DFT results

Q: What does rev-vdW-DF2 with HSE06 band edges give for Al_Hf in monoclinic HfO2 in No. 14 (using elemental reference phases for the atomic chemical potentials) (remark: not checked against measurements)?
A: The formation energy (E_F = E_g/2) is 3.15 eV and the defect charge state q (E_F at midgap) is -1 e.

Task: estimate the HSE06 on r2SCAN geometries result for an H atom (of a hydroxyl; nearest O at 0.992 and 1.80 Å; its O has Ga at 1.92 Å (which has 4 O), In at 2.21 Å (5 O)) at interstitial H (charge -1; as a hydroxyl; nearest metals Ga at 2.5 Å, Zn at 2.7 Å, In at 2.8 Å, In at 3.1 Å and In at 3.1 Å) in amorphous InGaZnO4 of low density (4.75 g/cm³) (remark: such values missed their lab check, which had only other elements; a learned potential made the glass; metals trap two of the electrons, and in HSE06 such forms are almost never as stable as charge +1; includes a lasting rearrangement of the glass).
Answer: C_Q (e²qQ/h) of ²H 0.216 MHz and asymmetry parameter of the nuclear quadrupole interaction 0.09

Q: What does r2SCAN+rVV10 give for the reaction C7H5O2* + H* → PhCOOH at a full inhibitor layer of benzoic acid (bound by PhCOOH + NH2* → C7H5O2* + NH3; 4.3 per nm²) on a-Si3N4 surface bearing 4.3 NH2 groups and 4.3 NH groups per nm² (simulation cell cross-section 1.16 nm²) (remark: one patch of a glass that a learned potential made; the saddle may be that of another motion; the slab has a lower form)?
A: The d_TS(H–O) of the bond formed in the reaction is 0.97 Å, the d_TS(N–H) of the bond cleaved in the reaction is 2.41 Å, the d_TS(O–Si) of the bond cleaved in the reaction is 3.39 Å, the TS imaginary frequency (lower bound) is 65 1/cm and the zero-point energy (ZPE) correction to the activation barrier is -0.03 eV.

Task: estimate the PBEsol result for the band of the rock of CH2 bonded to C and Si (mixed with the symmetric Si-O stretch of O bonded to C and Si; 2 modes per cell) at the reacting site after the step Si-H* + Si(nPr)(OMe)3 → Si-Si(nPr)(OMe)2* + MeOH on 2×1-reconstructed (100) face of silicon with one hydrogen atom chemisorbed on every dimer atom (supercell cross-section 1.2 nm²) (remark: not checked against measurements; the product may have lower forms).
Answer: per-cell infrared absorption intensity for light polarized normal to the surface 33 km/mol

Task: estimate the r2SCAN+rVV10 result for a surface Ru atom (bonded to 9 Ru, and to C and Al of the adsorbate; 0.1 Å above the adsorbate-free surface's top heavy atom; one of 2 alike) beside the adsorbed product of the step AlMe3 → AlMe2* + Me* on bare Ru(0001) (coverage 0.99 per nm²) (remark: the product may have lower forms).
Answer: minimum bond distance r_min(Ru–Ru) 2.60 Å, maximum Ru–Ru bond length 2.86 Å, Ru(surface)-C(adsorbate) bond distance 2.18 Å and Ru(surface)-Al(adsorbate) bond distance 2.61 Å

Task: estimate the PBEsol ΔSCF on r2SCAN+rVV10 geometries result for a C atom (in a molecule with no bond to the surface; bonded to 3 F and C) of intact adsorbed CF3COOH on SiO2 (amorphous, 4.1 surface OH per nm²) (coverage = 0.69/nm2) (remark: its lab check passed, but had no case like this; one small patch, and a learned potential made the glass; the surface is metastable, as it has a lower form).
Answer: C 1s BE (vs. E_vac of the adsorbate-free surface, one-point calibration to experiment) 297.99 eV

Task: estimate the r2SCAN result for Ge in No. 227 (under (111)[-1-12] shear, all other stress components relaxed).
Answer: shear stress based on instantaneous area at a shear strain γ of 1.4% 0.66 GPa, shear stress based on instantaneous area at a shear strain γ of 3.5% 1.69 GPa, shear stress based on instantaneous area at a shear strain γ of 7% 3.47 GPa, shear stress based on instantaneous area at a shear strain γ of 10.5% 5.28 GPa, shear stress based on instantaneous area at a shear strain γ of 14% 6.84 GPa and shear stress based on instantaneous area at a shear strain γ of 17.5% 8.31 GPa

Q: What does PBEsol ΔSCF on r2SCAN+rVV10 geometries give for a surface W atom (bonded to 10 W, and to N of the adsorbate; 0.1 Å above the adsorbate-free surface's top heavy atom; one of 2 alike) beside reacted Hf(NMe2)4 (split into C8H23HfN4 (on W) and H (on W)) on bare W(110) (coverage 0.88 per nm²) (remark: its lab check passed, but had no case like this; other products may be lower)?
A: The W 4f7/2 binding energy (referenced to the Fermi level, calibrated to one measured line) is 31.18 eV and the W 4f7/2 binding energy shift relative to the substrate peak is -0.21 eV.

Task: estimate the rev-vdW-DF2//r2SCAN+rVV10 result for the reaction C2H3O2* + H2O → AcOH + OH* at a full inhibitor layer of acetic acid (bound by AcOH + OH* → C2H3O2* + H2O; 5.4 per nm²) on a-Al2O3 with an OH site density of 7.2 sites/nm² (simulation cell cross-section 1.11 nm²) (remark: r2SCAN+rVV10 missed its lab check on layers' densities and losses; a higher saddle may lie on the way; one patch of a glass that a learned potential made; the slab has a lower form; the top comes before the co-reactant splits).
Answer: activation energy from the adsorbed state 1.33 eV and saddle-point energy relative to the isolated reactants 0.43 eV

Q: What does r2SCAN give for H_i–O_i in zincblende Si0.5Ge0.5 in No. 216 (an ordered alloy, charge +1, C1 symmetry, local vibrational mode: the 3rd highest of 5 found about its light atoms) (remark: further local modes may be missing)?
A: The ν_harm is 754 1/cm, the harmonic frequency calculated in the 64-atom host supercell with one k-point is 752 1/cm, the wavenumber ν̃ in the harmonic approximation for ²H on the defect's H site is 723 1/cm, the harmonic vibrational frequency with ¹⁸O substituted for ¹⁶O at the defect O atom is 723 1/cm and the harmonic wavenumber for ²⁸Si → ³⁰Si substitution at a site 1.72 Å from the O atom of the defect is 748 1/cm.

Task: estimate the RPBE//rev-vdW-DF2 result for the surface reaction CH3CH2OH(ads) + F(ads) → CH3CH2O(ads) + HF(ads) on Mo(110) bearing 10.7 preadsorbed F per nm² (cell cross-section 1.12 nm^2) (remark: an adsorbed state may be short-lived; the layer has a lower arrangement that the search missed).
Answer: reverse activation barrier from the separately adsorbed products 0.63 eV

Task: estimate the BEEF-vdW on rescaled rev-vdW-DF2 geometries result for the Ag_Cu defect 1.2 Å below the Cu(110) surface (remark: the same calculation in rev-vdW-DF2 missed its lab check on pure metals).
Answer: substitutional formation energy E_form (Ag supplied by solid silver, Cu removed to solid copper) 0.28 eV and E_segr from a like site at 3.7 Å depth to this site (negative if exothermic) -0.17 eV

Q: What does ωB97M-V//ωB97X-D3(BJ) give for the dissociation of gaseous ZrF2Cl2⁺ into ZrF2Cl and Cl⁺ (remark: not checked against measurements)?
A: The energy change on dissociation at 0 K is 6.59 eV.

Task: estimate the RPBE//rev-vdW-DF2 result for NH2N adsorbed on Mo/N-terminated β-Mo2N(001) (remark: the same calculation in rev-vdW-DF2 missed its lab check).
Answer: formation energy relative to NH3(g) and H2(g) 1.26 eV